Computed values

SCAN0 gives MgZnHg2SeTe3 [Pm] a computed electronic band gap of 1.61 eV. PBEsol predicts that monoclinic Mo6W [C2/m, no. 12] (-0.8% biaxial strain in the (001) plane) has a density of states within about 0.2 eV of the Fermi energy of 0.618 states/eV per atom, a ΔE vs. the undeformed cell of 2.712 meV/atom and a mean in-plane stress (negative in compression) of -3.382 GPa. OFR2 gives PtCu2Al3 [P4/mmm] a cell volume per atom of 13.4 A^3/atom. MACE-MPA-0 (machine-learned potential) predicts that SrTlO3 [Pm-3m] has a K0 of 93 GPa. PET-MAD-S 1.6+D3(BJ) (machine-learned potential) gives trigonal Al4Ga4Se7S [P3m1, no. 156] (+4.5% biaxial strain in the (0001) plane) a cell volume per atom of 25.6 A^3/atom. PET-OMat-S (machine-learned potential) predicts that tetragonal Pd8Pt4TaZr3 [I4/mmm, no. 139] has an enthalpy of formation of -0.79 eV/atom. r2SCAN gives Hf2Pt2Co2ZnGa [P-4m2] (at 4.5 GPa) a density of states within about 0.2 eV of the Fermi energy of 0.228 states/eV per atom, a spin polarization around the Fermi energy of 96.70 % and a maximum spin magnetic moment on a single atom of 1.539 μ_B. r2SCAN predicts that monoclinic In2MnS2Se2 [C2, no. 5] (spins up-up-down) has a magnetic moment of 0.24 μ_B/atom. PET-OMat-S (machine-learned potential) gives tetragonal In2Cu2Rh4BC [I4/mmm, no. 139] an enthalpy of formation of -0.13 eV/atom. r2SCAN gives trigonal Ge3SeTe2 [P3m1, no. 156] a harmonic mean of the directional hole effective masses of 0.269 m_e, a G_Hill of 23.44 GPa, a Young's modulus (Voigt–Reuss–Hill average) of 56.79 GPa, a stiffness matrix element C11 of 94.62 GPa and a stiffness matrix element C12 of 23.03 GPa. GFN1-xTB (tight binding) gives Co2Ni3Si10 [Immm] (+1.2% biaxial strain in the (001) plane) a ΔE vs. the undeformed cell of 1.779 meV/atom and a mean in-plane stress (negative in compression) of 1.657 GPa. r2SCAN predicts that cubic As4GeS8 [F-43m, no. 216] has a cell volume per atom of 22.7 A^3/atom. r2SCAN predicts that tetragonal SnCa3Se4 [P4/mmm, no. 123] has a computed electronic band gap of 0.57 eV. PBEsol predicts that rhombohedral Zn2Cd3Se3Te2 [R3m, no. 160] (at 2 GPa) has a density of states within about 0.2 eV of the Fermi energy of 0.281 states/eV per atom. optB88-vdW gives monoclinic MoSnSSe3 [Pm, no. 6] (remark: doubtful: the average over energy may be far from the value at the Fermi level itself, and can even change the other way) a density of states within about 0.2 eV of the Fermi energy of 0.358 states/eV per atom. SevenNet-0 (machine-learned potential) gives HfFe2Al [Fm-3m] (+1% uniaxial strain along [110]) a cell volume per atom of 13.7 A^3/atom.